Ir(CH2CHCH2)(CO)3* → Ir(CH2CHCH)(CO)3* + H* on Ir(111) precovered with 5.6 NH/nm², 1.61 nm² cell | rev-vdW-DF2 (remark: this method missed its lab check on clean surfaces' barriers; a bond is so stretched that an adsorbate may be little more than its pieces; a ligand is bound by another atom than usual; the layer rearranges into a higher form than its reference, and a lower one may exist; an adsorbed state may be short-lived; the layer has a lower arrangement that the search missed; the barrier may be far too high, as the path may not begin at the reactant's lowest pose; the search may have missed a lower arrangement of the layer) | forward barrier Ea,fwd, referenced to the adsorbed reactant 0.71 eV
reaction Mo(CH2CHCH2)Cp(CO)2* → Mo(CH2CHCH)Cp(CO)2* + H* on Mo(110) precovered with 9.1 CO per nm², 1.75 nm² cell | r2SCAN+rVV10//rev-vdW-DF2 (remark: the same calculation in rev-vdW-DF2 missed its lab check on clean surfaces' barriers) | forward barrier Ea,fwd, referenced to the adsorbed reactant 0.54 eV | ΔΔE_TS (covered − clean, each vs. gas phase) 1.98 eV
the reaction cyclo[C(O)CCH2CHCHCCHCH]* → cyclo[C(O)CCHCHCHCCHCH]* + H* on Rh(100) | optB88-vdW//rev-vdW-DF2 (remark: the same calculation in rev-vdW-DF2 missed its lab check) | forward barrier Ea,fwd, referenced to the adsorbed reactant 0.91 eV
reaction CH3CH2I* → CH2CH2I* + H* on Ru(0001) precovered with 1.3 DMPD per nm², 1.59 nm² cell, dmpd: 2,4-dimethylpentadienyl | RPBE//rev-vdW-DF2 (remark: the saddle is mainly another motion than the bond's breaking; a reactant or product has no intact minimum; further bonds break past the saddle) | forward barrier Ea,fwd, referenced to the adsorbed reactant 0.25 eV